CH3N(C)CH* dissociation into CH3NC* and CH* on W(110)
functional: r2SCAN+rVV10//rev-vdW-DF2
remark: the same calculation in rev-vdW-DF2 missed its lab check
activation barrier from the adsorbed reactant: 0.54 eV

H-transfer step from adsorbed CH3C(C)CC(CH3)CHO to the Ru(10-11) surface, CH3C(C)CC(CH3)CHO* → CH3C(C)CC(CH3)CO* + H*
functional: r2SCAN+rVV10//rev-vdW-DF2
remark: the same calculation in rev-vdW-DF2 missed its lab check
activation barrier from the adsorbed reactant: 0.14 eV

Al(CH3)ClF* dissociation into AlClF* and CH3* on the Al/Rh-terminated RhAl(110) surface
functional: rev-vdW-DF2
remark: this method missed its lab check
activation barrier from the adsorbed reactant: 0.28 eV
energy of the transition state relative to the gas-phase reactant: -1.62 eV

reaction Ti(CH3CH(CH3)O)2(NH2)* → Ti(CH3CH(CH3)OH)(CH3CH(CH3)O)(NH)* on N/Ti-terminated TiN(100)
functional: RPBE//rev-vdW-DF2
activation barrier from the adsorbed reactant: 1.53 eV

bond-breaking step N2H4* → NH2NH* + hydrogen adatom on rhodium (111) with a preadsorbed CH2CHCH2 density of 2.0 nm⁻², cell cross-section 1.01 nm^2
functional: rev-vdW-DF2
remark: this method missed its lab check on clean surfaces' barriers
activation barrier from the adsorbed reactant: 0.70 eV
reverse activation barrier from the separately adsorbed products: 1.17 eV
energy of the transition state less that on the clean surface, both relative to the gas: 0.24 eV

CCHCCHO* dissociation into CCHO* and CHC* on Mo(321)
functional: optB88-vdW//rev-vdW-DF2
remark: the same calculation in rev-vdW-DF2 missed its lab check
activation barrier from the adsorbed reactant: 0.63 eV

H-transfer step from adsorbed CHNH2 to the Cu(111) surface, CHNH2* → CNH2* + H*
functional: optB88-vdW//rev-vdW-DF2
remark: the same calculation in rev-vdW-DF2 missed its lab check
activation barrier from the adsorbed reactant: 0.90 eV

SiClOH_ads → SiOH_ads + Cl_ads on silicon-terminated Mo3Si(110)
functional: RPBE//rev-vdW-DF2
activation barrier from the adsorbed reactant: 0.43 eV